1. tmm adsorbed on Ru(10-11), tmm: trimethylenemethane: rev-vdW-DF2 net Bader charge on the adsorbate -0.52 e, work function change on adsorption (one adsorbate per 0.93 nm²) -0.70 eV, highest harmonic wavenumber of the adsorbate 3032 cm-1